Simulation summary

formula; symmetry; method; result
HgIn; R-3m, rhombohedral; DFT-r2SCAN; "average Bader volume of Hg 27.9 Å³; average Bader volume of In 23.6 Å³"
anti-Ruddlesden–Popper Ba4As2O; I4/mmm, tetragonal; r2SCAN+rVV10; "average Bader volume of Ba 28.6 Å³; average Bader volume of As 48.5 Å³; average Bader volume of O 15.7 Å³"
C4H14F2N2O10P2U2; P-1, triclinic; r2SCAN+rVV10; average Bader volume of F 13.4 Å³
Pt2GaCrO8; Cmmm, orthorhombic; DFT-r2SCAN; "average Bader volume of Pt 11.8 Å³; average Bader volume of Ga 7.0 Å³; average Bader volume of Cr 6.9 Å³; average Bader volume of O 10.7 Å³"
Zr2Cu2Si2AsP; P4mm, tetragonal; DFT-r2SCAN; "average Bader volume of Zr 13.6 Å³; average Bader volume of Cu 11.7 Å³; average Bader volume of Si 18.1 Å³; average Bader volume of As 20.3 Å³; average Bader volume of P 18.6 Å³"
Sr2MnPt3Ge4; P-4m2, tetragonal; DFT-r2SCAN; "average Bader volume of Sr 17.8 Å³; average Bader volume of Mn 14.5 Å³; average Bader volume of Pt 25.0 Å³; average Bader volume of Ge 18.2 Å³"
Ce2MgNi2; P4/mbm, tetragonal; DFT-r2SCAN; "average Bader volume of Ce 22.0 Å³; average Bader volume of Mg 12.4 Å³; average Bader volume of Ni 22.6 Å³"
Np4Ru7Ge6; Im-3m, cubic; DFT-r2SCAN; "average Bader volume of Np 18.3 Å³; average Bader volume of Ru 17.0 Å³; average Bader volume of Ge 16.0 Å³"
CdNi2F6; P4_2/mnm, tetragonal; r2SCAN+U; "average Bader volume of Cd 14.0 Å³; average Bader volume of Ni 9.0 Å³; average Bader volume of F 13.3 Å³"
TiTaNb14; Cmmm; DFT-r2SCAN; "average Bader volume of Ti 12.0 Å³; average Bader volume of Ta 19.9 Å³; average Bader volume of Nb 18.2 Å³"
C2H10ClFeN6O3S2; P-1, triclinic; r2SCAN+rVV10; average Bader volume of Cl 32.6 Å³
TbIrGe2; Immm, orthorhombic; DFT-r2SCAN; "average Bader volume of Tb 16.7 Å³; average Bader volume of Ir 22.7 Å³; average Bader volume of Ge 18.3 Å³"
double perovskite La2CuIrO6; P-1, triclinic; r2SCAN+U; "average Bader volume of La 17.4 Å³; average Bader volume of Cu 9.2 Å³; average Bader volume of Ir 11.9 Å³; average Bader volume of O 11.8 Å³"
NpBr4; C2/m, monoclinic; r2SCAN+rVV10; "average Bader volume of Np 19.4 Å³; average Bader volume of Br 36.8 Å³"
BaNp4O12; C2/m, monoclinic; r2SCAN+U; "average Bader volume of Ba 21.5 Å³; average Bader volume of Np 15.3 Å³; average Bader volume of O 16.6 Å³"
Eu3Rh4Al12; P6_3/mmc, hexagonal; DFT-r2SCAN; "average Bader volume of Eu 18.9 Å³; average Bader volume of Rh 33.1 Å³; average Bader volume of Al 11.4 Å³"
Sc3Hf; Pmm2, orthorhombic; DFT-r2SCAN; "average Bader volume of Sc 17.0 Å³; average Bader volume of Hf 43.6 Å³"
Ta2Nb4C3S3; C2/c, monoclinic; DFT-r2SCAN; "average Bader volume of Ta 12.0 Å³; average Bader volume of Nb 12.3 Å³; average Bader volume of C 11.6 Å³; average Bader volume of S 19.1 Å³"
knebelite (MnFeSiO4); -; r2SCAN+U; "average Bader volume of Mn 10.2 Å³; average Bader volume of Fe 10.2 Å³; average Bader volume of Si 2.9 Å³; average Bader volume of O 13.9 Å³"
Mn4FeCo10Ge5; R-3m, rhombohedral; DFT-r2SCAN; "average Bader volume of Mn 10.0 Å³; average Bader volume of Fe 10.2 Å³; average Bader volume of Co 11.4 Å³; average Bader volume of Ge 13.2 Å³"
ScPt2Al2; P2_1/m, monoclinic; DFT-r2SCAN; "average Bader volume of Sc 10.9 Å³; average Bader volume of Pt 30.6 Å³; average Bader volume of Al 7.1 Å³"
K3NaHf2O6; C2/m; DFT-r2SCAN; "average Bader volume of K 17.3 Å³; average Bader volume of Na 7.9 Å³; average Bader volume of Hf 10.3 Å³; average Bader volume of O 15.3 Å³"
CaPb3Br8; R-3m; r2SCAN+rVV10; "average Bader volume of Ca 14.1 Å³; average Bader volume of Pb 25.2 Å³; average Bader volume of Br 39.8 Å³"
C16H26N2O7; P1, triclinic; r2SCAN+rVV10; "average Bader volume of C 8.2 Å³; average Bader volume of H 5.2 Å³; average Bader volume of O 16.8 Å³; average Bader volume of N 12.2 Å³"